Simulation summary

crystal, symmetry, functional, remark, top zone-centre optical mode [1/cm]
WVCN, P2/m, PET-OMat-S (machine-learned potential), without LO-TO splitting, 795